First-principles data

r2SCAN predicts that the neutral V(Ta) defect in orthorhombic ordered TaW2.5Mo0.5 (Pbam) (32-atom supercell, referenced to the pure elements) has a formation energy of 5.19 eV.

AM05 predicts that the neutral Co(Sc) defect in cubic ScCoCuSn (F-43m) (32-atom supercell, referenced to the pure elements) (remark: doubtful: it includes the strain energy of another functional's geometry) has a formation energy of 2.05 eV.

r2SCAN+D4 gives the neutral In(i) defect in triclinic ZnInGaSe3Te (P1) (35-atom supercell, referenced to the pure elements) (remark: doubtful: it includes the strain energy of another functional's geometry) a formation energy of 2.13 eV.

PBEsol gives the neutral Al(In) defect (site 4 of 4) in rhombohedral In4GaAl2As7 (R3m) (42-atom supercell, referenced to the pure elements) a formation energy of -0.56 eV.

r2SCAN gives the neutral Ca(i) defect in orthorhombic Ca5NbN4F2 (Amm2) (36-atom supercell, referenced to the pure elements) a formation energy of 1.85 eV.

r2SCAN gives a neutral Ta-on-Nb antisite (site 3 of 3) in Hf4TaNb3N8 (Pm) (32-atom cell, from the pure elements) a formation energy of 0.14 eV.

r2SCAN+SOC predicts that the neutral V(S) defect (next to 4 Mo) in Chevrel-phase YMo6S8 (R-3) (30-atom supercell, referenced to the pure elements) (remark: doubtful: it includes the strain energy of another functional's geometry) has a formation energy of 3.66 eV.

r2SCAN+D3(BJ) gives the neutral Li(i) defect in trigonal ordered Ga0.5Al0.5Te0.5Se0.5 (P3m1) (48-atom supercell, referenced to the pure elements) a formation energy of -0.10 eV.

HSE06 gives a neutral Al-on-Ga antisite (5-fold site) in Ba2AuGa3Al4 (P-4m2) (30-atom cell, from the pure elements) (remark: doubtful: it includes the strain energy of another functional's geometry) a formation energy of 0.38 eV.

PBEsol predicts that the neutral V(Si) defect (site 4 of 4) in monoclinic ordered Sn0.125Si0.875C (C2) (48-atom supercell, referenced to the pure elements) has a formation energy of 8.06 eV.

r2SCAN predicts that the neutral O(i) defect in orthorhombic barium zincate (Cmcm) (32-atom supercell, referenced to the pure elements) has a formation energy of 0.47 eV.

r2SCAN gives the neutral V(N) defect in tetragonal Ca2InBiN (P4/mmm) (30-atom supercell, referenced to the pure elements) a formation energy of 0.20 eV.

PET-OMAD-S (machine-learned potential) predicts that the neutral Al(Cu) defect (13-fold site) in trigonal IrAgCu2Al4 (P3m1) (32-atom supercell, referenced to the pure elements) has a formation energy of 0.28 eV.

PBEsol predicts that the neutral Ti(Al) defect (next to 8 Al, 1 Ti and 3 W) in monoclinic TiWAl6 (C2/m) (24-atom supercell, referenced to the pure elements) has a formation energy of 0.80 eV.

PET-OMat-S (machine-learned potential) predicts that the neutral V(Ta) defect (site 1 of 3) in monoclinic Ta3MoAs3P (Cm) (24-atom supercell, referenced to the pure elements) has a formation energy of 2.15 eV.

PBEsol predicts that the neutral Vac(V) defect in triclinic SrBiVO5 (P-1) (32-atom supercell, referenced to the pure elements) (remark: doubtful: two programs disagree under PBEsol) has a formation energy of 11.18 eV.

LDA predicts that the neutral Sc(Fe) defect in cubic ScMnFe4 (F-43m) (24-atom supercell, referenced to the pure elements) (remark: doubtful: it includes the strain energy of another functional's geometry) has a formation energy of -0.30 eV.

MACE-MPA-0 (machine-learned potential) gives a neutral Ba vacancy (site 4 of 4) in Ba4Au3Al (Pmm2) (32-atom cell, from the pure elements) a formation energy of 1.57 eV.

HSE06 gives the neutral Ga(La) defect in tetragonal LaPtGaN (P4/nmm) (32-atom supercell, referenced to the pure elements) (remark: doubtful: it includes the strain energy of another functional's geometry) a formation energy of 4.61 eV.

HSE06+D3(BJ) predicts that the neutral O(i) defect in monoclinic ordered In0.5Ga0.5Se0.875Te0.125 (Pm) (32-atom supercell, referenced to the pure elements) (remark: doubtful: it includes the strain energy of another functional's geometry) has a formation energy of -2.18 eV.

PET-OMat-S (machine-learned potential) gives the neutral V(Br) defect (next to 1 Hg) in tetragonal Cs2PtHgBr6 (I4/mmm) (30-atom supercell, referenced to the pure elements) a formation energy of 1.53 eV.

LDA predicts that the neutral V(In) defect (site 3 of 4) in trigonal In2AlPAs2 (P3m1) (48-atom supercell, referenced to the pure elements) (remark: doubtful: it includes the strain energy of another functional's geometry) has a formation energy of 3.21 eV.

PBEsol predicts that the neutral H(i) defect in tetragonal SrIn4Ga3 (P4/mmm) (32-atom supercell, referenced to the pure elements) has a formation energy of 0.68 eV.

HSE06+D3(BJ) predicts that the neutral V(Se) defect (site 1 of 3) in trigonal In4Ga2Te3Se3 (P3m1) (36-atom supercell, referenced to the pure elements) (remark: doubtful: it includes the strain energy of another functional's geometry) has a formation energy of 3.12 eV.

optB88-vdW gives the neutral V(Zr) defect in a sheet of zirconium tetrafluoride (Zr-rich environment, 40 atoms per supercell) (remark: doubtful: it includes the strain energy of another functional's geometry) a formation energy of 21.80 eV.

r2SCAN gives a neutral Bi vacancy in Ca2BiI (R-3m) (28-atom cell, from the pure elements) (remark: doubtful) a formation energy of 3.77 eV.

r2SCAN+SOC predicts that the neutral V(Sb) defect (site 3 of 4) in triclinic Zr3Pd4Sb4 (P1) (33-atom supercell, referenced to the pure elements) (remark: doubtful: it includes the strain energy of another functional's geometry) has a formation energy of 3.02 eV.

optPBE-vdW predicts that a neutral Li interstitial in CsLaIn2Br6 (R3) (40-atom cell, from the pure elements) (remark: doubtful: it includes the strain energy of another functional's geometry) has a formation energy of -0.19 eV.

r2SCAN+D3(BJ) gives the neutral V(Se) defect (site 3 of 4) in trigonal ordered Hf0.6Zr0.4S1.2Se0.8 (P3m1) (45-atom supercell, referenced to the pure elements) a formation energy of 3.33 eV.

HSE06 gives the neutral H(i) defect in monoclinic Ba6S5Te (C2/m) (36-atom supercell, referenced to the pure elements) (remark: doubtful: it includes the strain energy of another functional's geometry) a formation energy of 1.72 eV.

r2SCAN+D3(BJ) gives the neutral V(Te) defect (next to 2 Be and 2 Zn) in monoclinic BeZn6S4Te3 (Cm) (28-atom supercell, referenced to the pure elements) a formation energy of 3.53 eV.

vdW-DF2 gives the neutral V(Ca) defect (site 1 of 2) in rhombohedral Ca4MgSe5 (R-3m) (30-atom supercell, referenced to the pure elements) (remark: doubtful: it includes the strain energy of another functional's geometry) a formation energy of 6.27 eV.